Computed values

Task: estimate the r²SCAN+rVV10 result for Ni_3/ML-MoSe2 (ML = monolayer) (most stable isomer not lying flat on the surface).
Answer: shortest Ni-Ni bond length in the cluster 2.32 Å, min. distance to a surface selenium atom 2.20 Å, Bader net charge on the supported cluster (positive = electron-deficient) 0.41 e, sum of the Hirshfeld spin moments of the cluster atoms 2.0 μ_B and adhesion energy relative to the free cluster frozen in its supported geometry (positive = bound) 4.25 eV

Task: estimate the r²SCAN+rVV10 result for a 3-atom Ni cluster on Cu(100) (lowest flat-lying form).
Answer: shortest Ni-Ni bond length in the cluster 2.32 Å, min. distance to a surface copper atom 2.34 Å, Bader net charge on the supported cluster (positive = electron-deficient) -0.09 e, sum of the Hirshfeld spin moments of the cluster atoms 2.4 μ_B and adhesion energy relative to the free cluster frozen in its supported geometry (positive = bound) 7.69 eV

Q: What does DFT (PBEsol) give for adsorbed Ni cluster of size n = 4 on Ti(0001) (most stable isomer not lying flat on the surface) (remark: the program warned about an electronic state; the slab's magnetism may be an artefact)?
A: The shortest Ni-Ni bond length in the cluster is 2.29 Å, the min. distance to a surface titanium atom is 2.35 Å, the sum of the Hirshfeld spin moments of the cluster atoms is 0.0 μ_B and the adhesion energy relative to the free cluster frozen in its supported geometry (positive = bound) is 11.35 eV.

Q: What does r²SCAN+rVV10 give for adsorbed Ni cluster of size n = 4 on Al(111) (most stable isomer not lying flat on the surface)?
A: The shortest Ni-Ni bond length in the cluster is 2.30 Å, the min. distance to a surface aluminum atom is 2.26 Å, the sum of the Hirshfeld spin moments of the cluster atoms is 1.4 μ_B and the adhesion energy relative to the free cluster frozen in its supported geometry (positive = bound) is 8.78 eV.

Q: What does r²SCAN+rVV10 give for a 4-atom Ni cluster on Ru(0001) (lowest flat-lying form) (remark: the program warned about an electronic state)?
A: The shortest Ni-Ni bond length in the cluster is 2.40 Å, the min. distance to a surface ruthenium atom is 2.38 Å, the Bader net charge on the supported cluster (positive = electron-deficient) is 0.08 e, the sum of the Hirshfeld spin moments of the cluster atoms is 2.8 μ_B and the adhesion energy relative to the free cluster frozen in its supported geometry (positive = bound) is 10.56 eV.

Q: What does r²SCAN+rVV10 give for adsorbed Ni cluster of size n = 6 on Mo(110) (minimum-energy surface-parallel geometry)?
A: The shortest Ni-Ni bond length in the cluster is 2.49 Å, the min. distance to a surface molybdenum atom is 2.33 Å, the Bader net charge on the supported cluster (positive = electron-deficient) is -2.00 e, the sum of the Hirshfeld spin moments of the cluster atoms is 0.0 μ_B and the adhesion energy relative to the free cluster frozen in its supported geometry (positive = bound) is 18.03 eV.

Q: What does r²SCAN+rVV10 give for a 2-atom Ni cluster on bare Ge(100), with buckled dimers (p(2×2)) (lowest form found, including any reaction with the surface) (remark: an atom lies within the surface; it reacts with the surface, and a lower structure may well be missing)?
A: The shortest Ni-Ni bond length in the cluster is 2.50 Å, the min. distance to a surface germanium atom is 2.21 Å, the Bader net charge on the supported cluster (positive = electron-deficient) is -0.40 e, the sum of the Hirshfeld spin moments of the cluster atoms is 0.0 μ_B and the adhesion energy relative to the free cluster frozen in its supported geometry (positive = bound) is 7.12 eV.

Q: What does r²SCAN+rVV10 give for Ni_2 on fully CH3-terminated Si(111) (one CH3 on each top Si atom) (most stable isomer not lying flat on the surface) (remark: may include a change of the surface itself; an atom lies within the surface)?
A: The shortest Ni-Ni bond length in the cluster is 2.48 Å, the min. distance to a surface hydrogen atom is 1.79 Å, the sum of the Hirshfeld spin moments of the cluster atoms is 0.0 μ_B and the adhesion energy relative to the free cluster frozen in its supported geometry (positive = bound) is 4.85 eV.